Task: estimate the r²SCAN result for tetragonal CaAu8Al4 in I4/mmm.
Answer: density of states at the Fermi energy including spin-orbit interaction 0.30 per eV per atom

Q: What does r²SCAN give for orthorhombic CuAgAu4 in Cmmm?
A: The imaginary dielectric function ε_2 (interband only) at 0.5 eV is 38, the imaginary dielectric function ε_2 (interband only) at 0.75 eV is 38, the imaginary dielectric function ε_2 (interband only) at 1 eV is 12, the imaginary dielectric function ε_2 (interband only) at 1.25 eV is 5.8, the imaginary dielectric function ε_2 (interband only) at 1.5 eV is 3.4 and the imaginary dielectric function ε_2 (interband only) at 2 eV is 5.2.

Task: estimate the HSE06 result for hexagonal BaCuP in P63/mmc.
Answer: calculated minimum direct band gap 0.69 eV, calculated band gap with SOC 0.29 eV and calculated direct gap E_g,dir with spin-orbit coupling included 0.68 eV

Task: estimate the r2SCAN+rVV10 result for orthorhombic Rb2CuBr3 in Pnma.
Answer: modulus of rigidity (G) 9.7 GPa, Young's modulus 25.2 GPa, Poisson's ratio ν 0.29, mass density 4.14 g/cm^3, bulk modulus 19.9 GPa and Ranganathan–Ostoja-Starzewski anisotropy index 0.29